AgPtRhO4 (silver platinum rhodium oxide) in Imma by DFT-r2SCAN => average phonon frequency of the Ag atoms 94 cm^-1, average phonon frequency of the Pt atoms 197 cm^-1, average phonon frequency of the Rh atoms 258 cm^-1, average phonon frequency of the O atoms 501 cm^-1
SrZrTeO6 in P-31c by DFT-r2SCAN => average phonon frequency of the Sr atoms 124 cm^-1, average phonon frequency of the Zr atoms 220 cm^-1, average phonon frequency of the Te atoms 253 cm^-1, average phonon frequency of the O atoms 447 cm^-1
ZnMnF6 in P-31c by r2SCAN+U => average phonon frequency of the Zn atoms 183 cm^-1, average phonon frequency of the Mn atoms 385 cm^-1, average phonon frequency of the F atoms 329 cm^-1
Sm3GaO6 (samarium gallium oxide) in Cmc21 by DFT-r2SCAN => average phonon frequency of the Sm atoms 145 cm^-1, average phonon frequency of the Ga atoms 250 cm^-1, average phonon frequency of the O atoms 413 cm^-1
ZnCoIrO6 (zinc cobalt iridium oxide) in P-31c by r2SCAN+U => DOS-weighted average phonon frequency ω_av 386 cm^-1, θ_D (from mean phonon frequency) 741 K, maximum phonon gap 60 cm^-1, E_ZPE 71.9 meV/atom, specific heat c_v at 298 K 0.400 J g⁻¹ K⁻¹
Zn2GaV3O8 (zinc gallium vanadium oxide) in R-3 by r2SCAN+U => average phonon frequency of the Zn atoms 187 cm^-1, average phonon frequency of the Ga atoms 233 cm^-1, average phonon frequency of the V atoms 300 cm^-1, average phonon frequency of the O atoms 471 cm^-1
Cu3TaTe2Se2 in Cmm2 by r2SCAN+rVV10 => average phonon frequency of the Cu atoms 137 cm^-1, average phonon frequency of the Ta atoms 154 cm^-1, average phonon frequency of the Te atoms 125 cm^-1, average phonon frequency of the Se atoms 165 cm^-1
BaZn2Si2 (barium zinc silicide) in I4/mmm by DFT-r2SCAN => average phonon frequency of the Ba atoms 100 cm^-1, average phonon frequency of the Zn atoms 122 cm^-1, average phonon frequency of the Si atoms 250 cm^-1